trigonal EuZn<sub>2</sub>P<sub>2</sub> (P-3m1)
functional: r2SCAN meta-GGA
Eu magnetic moment: 6.79 μB

monoclinic RbPbFeBr<sub>5</sub> (C2/c)
functional: HSE06 hybrid DFT
max. abs. magnetic moment per Fe atom (within atomic spheres): 3.56 μB

orthorhombic Ca<sub>2</sub>MgSb<sub>2</sub> (Cmc2<sub>1</sub>)
functional: r2SCAN+rVV10 shifted to the HSE06 gap
computed absorption threshold measured from the band-gap energy: 0.74 eV
direct absorption edge (α = 10 μm⁻¹): 2.50 eV
α<sub>dir</sub>(589 nm): 2.6 per μm
η<sub>max</sub> of an ideal 0.5 μm thick solar cell (direct transitions only): 15.8 %

hexagonal Ta<sub>12</sub>P<sub>7</sub> (P-6)
functional: r2SCAN meta-GGA
number of electrons in occupied 5d states per Ta atom: 4.2
band center ε_5d − E<sub>F</sub> of occupied Ta states: -3.25 eV
number of electrons in occupied 3p states per P atom: 3.5
band center ε_3p − E<sub>F</sub> of occupied P states: -5.47 eV